- amorphous SiO2 with 4.1 F per nm², O atom (bonded to C and Hf, and to Si of the surface) of intact adsorbed Hf(OMe)4, coverage 0.69 per nm²: r2SCAN on r2SCAN+rVV10 geometries (remark: one small patch, and a learned potential made the glass; the surface is metastable, as it has a lower form; at best metastable, as a reacted form is lower) ground-state Bader charge of O -1.36 e, final-state Bader charge of O, including the core-hole charge -0.79 e, Bader electrons gained by the adsorbate upon core-hole creation (overestimates the charge transfer) 0.14
- the reaction Al(dmap)I2* → AlI2* + dmap* on Al/Cu-terminated θ-CuAl2(101), dmap: 1-dimethylamino-2-propoxide: rev-vdW-DF2 (remark: this method missed its lab check; an earlier saddle may be higher) activation barrier relative to the adsorbed reactant 0.98 eV, energy of the activated complex relative to the reactant in the gas phase -0.51 eV
- gas-phase dissociative ionization e⁻ + TiF2(NMe2) → TiF2 + NMe2⁺ (rearranged) + 2 e⁻: r2SCAN-D4//ωB97X-D3(BJ) (remark: not checked against measurements) minimum energy thermochemically required for the reaction at 0 K 9.65 eV
- gas-phase dissociation ScH(NMe2)2 → Sc(NMe2)2 + H: CCSD(T)//ωB97X-D3(BJ) (remark: not checked against measurements) 0 K bond dissociation energy 3.21 eV
- RuAl intermetallic [Pm-3m], randomly distributed substitutional Re on Al sites, 11.8 per 100 lattice sites, or 24% of the Al sites: LDA on PBEsol geometries density of states at the Fermi level 0.41 states/(eV atom)
- a-InZnO (In:Zn = 5:1), O atom (bonded to 4 In; 3.05 Å from the defect) at an O vacancy (charge 0; the missing O was bonded to 3 In and 1 Zn; nearest metals In at 2.0 Å, In at 2.2 Å, In at 2.5 Å, Zn at 3.3 Å and In at 3.5 Å): r²SCAN (remark: such values missed their lab check; a learned potential made the glass; it may ionize in a larger cell) oxygen-17 quadrupolar coupling C_Q 2.05 MHz, ηQ 0.32
- Si, Zn substitutional neighboring a Na interstitial, charge 0, spin 1/2, about Cs symmetry, nucleus: Zn with 4 Si at 2.29 to 2.71 Å and 1 Na at 2.50 Å, part of the defect, 2.71 Å from the atom with the most spin: HSE (remark: probably depends on the cell's size; the isotropic part lacks core polarization) principal component of A(⁶⁷Zn) with the smallest absolute value 6.14 MHz, ⁶⁷Zn principal hyperfine coupling constant (intermediate in magnitude) -14.4 MHz, principal component of A(⁶⁷Zn) with the largest absolute value -14.6 MHz
- diffusion of the pair of substitutional W and a vacancy on Ni sites in bulk CsCl-type NiAl: RPBE (remark: not checked against measurements) migration energy barrier 2.33 eV
- a-InZnO (In:Zn = 1:5), Zn atom (bonded to 4 O; 3.04 Å from the defect) at an O vacancy holding one H (charge +1; as H on metal; the missing O was bonded to 2 In and 1 Zn; nearest metals Zn at 2.0 Å, In at 2.1 Å, In at 2.5 Å, Zn at 2.8 Å and Zn at 3.2 Å): r²SCAN (remark: not checked against measurements; a learned potential made the glass; without the cell's charged background, about 0.2 eV higher per unit of positive charge; with the core hole its sign may differ) initial-state Zn 1s core-level shift (CLS) from the mean Zn binding energy in the defect-free film -0.35 eV, initial-state contribution to the Zn 1s binding energy shift, referenced to the same atom with no defect present 0.04 eV
- amorphous 5:1:6 indium-gallium-zinc oxide, Zn atom (bonded to 5 O; to 6 O without the defect; 2.72 Å from the defect) at an O vacancy (charge 0; the missing O was bonded to 2 In and 2 Zn; nearest metals In at 1.6 Å, In at 1.9 Å, Zn at 2.3 Å, Zn at 2.7 Å and Zn at 2.9 Å): LAK on r2SCAN geometries (remark: such values missed their lab check; a learned potential made the glass) nuclear quadrupole coupling constant C_Q of ⁶⁷Zn -21.9 MHz
- gas-phase dissociative electron attachment e⁻ + LaCl2(OEt) → LaCl2⁻ + OEt: ωB97M-V//ωB97X-D3(BJ) (remark: not checked against measurements; a structure keeps a stray imaginary mode) minimum energy thermochemically required for the reaction at 0 K 3.74 eV
- gaseous LaEt3⁺, doublet, cation of: triethyllanthanum: ωB97X-D3(BJ) Hirshfeld charge q(La) 0.88 e, least positive Hirshfeld charge on one ethyl ligand -0.10 e, most positive Hirshfeld charge on one ethyl ligand 0.32 e, Hirshfeld Nα − Nβ for the La atom 0.11, lowest Hirshfeld spin population on one ethyl ligand 0.01, highest Hirshfeld spin population on one ethyl ligand 0.88
- free-standing slab model of the anatase (I41/amd) TiO2 (101) surface containing 6 cation layers, 2×1 cell, bare, doped with 1 Sr for Ti and 1 O vacancy per 39 Å² cell, dopants in the second cation layer: r2SCAN on r2SCAN+rVV10 geometries (remark: the same calculation in r2SCAN+rVV10 missed its lab check) energy of segregation from the centre of the film (negative if favourable) -0.587 eV per Sr
- amorphous In-Ga-Zn oxide (In:Ga:Zn = 1:2:1), O atom (of a hydroxyl; neighbours Ga at 1.95 Å (which has 5 O), Zn at 1.97 Å (4 O); H at 0.990 Å; 0.99 Å from the defect) at interstitial H (charge +1; as a hydroxyl; nearest metals Zn at 2.2 Å, Zn at 2.6 Å, Ga at 2.7 Å, Ga at 2.8 Å and In at 2.9 Å): LAK with a full core hole on r2SCAN geometries (remark: such values missed their lab check; a learned potential made the glass) O K-edge absorption onset shift relative to the same atom without the defect 1.29 eV, O K-edge absorption centroid shift relative to the same atom without the defect 0.94 eV
- a-InGaO (In:Ga = 1:1), O atom (bonded to 2 In and 1 Ga at 1.84 to 2.17 Å), defect-free, quenched sample 5: HSE06 on r2SCAN geometries (remark: such values missed their lab check; a learned potential made the glass) oxygen-17 quadrupolar coupling C_Q 6.44 MHz
- AlN(10-10) passivated with one OH group on every outermost Al and one H atom on every outermost N, band of the antisymmetric C-H stretch of CH3 bonded to N (the lower in wavenumber of 2 such; 5 modes per cell) at the reacting site after the step O-H* + Hf(NMe2)4 → O-Hf(NMe2)3* + HNMe2, 0.9 nm² cell: GGA-PBEsol (remark: the product may have lower forms) intensity-weighted centroid of the harmonic frequencies 2866 cm-1
- Ir [Fm-3m], atomic H_ads on the (111) face, unreconstructed, with the B step (close-packed, with a triangular microfacet), on the vicinal (332) surface with terraces 12.5 Å wide, one H per 8.1 Å of step, with H in the terrace's middle, bonded to 1 Ir of the terrace: GGA-PBEsol (remark: converged only to about 0.04 eV) work function change relative to the clean surface -0.02 eV
- bare a-Al2O3 surface, C atom (in C2H5O; bonded to 3 H and C) of reacted EtOH (split into C2H5O (on Al) and H (on O)), coverage 0.90 per nm²: PBEsol ΔSCF on r2SCAN+rVV10 geometries (remark: not checked against measurements; one small patch, and a learned potential made the glass; other products may be lower) C 1s XPS binding-energy shift relative to C bonded to 3 H and C in ethanol vapor -0.83 eV
- a-InZnO (In:Zn = 2:1), Zn atom (bonded to 4 O; 3.13 Å from the defect) at an O vacancy holding one H (charge +1; as H on metal; the missing O was bonded to 3 In and 1 Zn; nearest metals In at 2.0 Å, Zn at 2.2 Å, In at 2.2 Å, In at 2.7 Å and Zn at 3.3 Å): HSE06 on r2SCAN geometries (remark: such values missed their lab check; a learned potential made the glass) nuclear quadrupole coupling constant C_Q of ⁶⁷Zn 25.8 MHz
- aqueous conversion of [Y(C2H4O7P2)(H2O)4]⁻ (capped trigonal prismatic, singlet, ligand bound by 3 phosphoryl O, protonated at alcohol O) to [Y(C2H5O7P2)(OH)(H2O)4]⁻ (dodecahedral, singlet, ligand bound by 3 phosphoryl O, protonated at alcohol O and phosphoryl O), balanced by liquid water; ligand, in any protonation state: 1-hydroxyethane-1,1-diphosphonate: PBE0-D3(BJ)/SMD//B3LYP-D4 with no outer waters (remark: not checked against measurements) ΔG⦵ at 25 °C 26.1 kJ/mol
- the reaction Ir(C2H4)* → Ir* + C2H4* on Al/Ir-terminated IrAl(110) precovered with 5.9 AlCl per nm², 1.02 nm² cell: optB88-vdW//rev-vdW-DF2 (remark: the same calculation in rev-vdW-DF2 missed its lab check on clean surfaces' barriers; an adsorbed state may be short-lived; the layer rearranges into a higher form than its reference, and a lower one may exist; only an estimate, as no saddle converged) activation barrier for the back reaction starting from separately adsorbed products 1.46 eV
- gaseous Si(CH2SiMe3)(OMe)3, name: trimethoxy(trimethylsilylmethyl)silane: G0W0@ωB97X-D3(BJ)//ωB97X-D3(BJ) binding energy of the occupied level numbered 13 from the HOMO, degenerate sets counted once 14.4 eV, binding energy of the occupied level numbered 14 from the HOMO, degenerate sets counted once 15.0 eV, binding energy of the occupied level numbered 15 from the HOMO, degenerate sets counted once 15.3 eV, binding energy of the occupied level numbered 16 from the HOMO, degenerate sets counted once 15.5 eV, binding energy of the occupied level numbered 17 from the HOMO, degenerate sets counted once 15.6 eV, binding energy of the occupied level numbered 18 from the HOMO, degenerate sets counted once 15.9 eV
- one adsorbed Re atom on the bare (100) surface of TaC: RPBE (remark: the same calculation in r2SCAN+rVV10 missed its lab check on barriers; functionals disagree on its spin) adatom migration barrier for hopping in the most favorable direction 0.321 eV
- hydroxylated m-ZrO2(001) (7.5 bridging OH nm⁻²), recoil ejection of OH from the surface, kick along the outward normal to the group OH as a whole, which has 2 O-Zr bonds to the surface and whose O lies 0.48 Å below the highest atom, 1.07 nm² cell at 0 K, one trajectory after a recoil of 7.275 eV: r2SCAN molecular dynamics force on the OH group directed back towards the surface at 6.06 fs 2.88 eV/Å, force on the OH group directed back towards the surface at 12.74 fs 2.88 eV/Å, force on the OH group directed back towards the surface at 20.37 fs 2.15 eV/Å, force on the OH group directed back towards the surface at 27.59 fs 1.64 eV/Å, force on the OH group directed back towards the surface at 38.09 fs 1.15 eV/Å, force on the OH group directed back towards the surface at 49.99 fs 0.72 eV/Å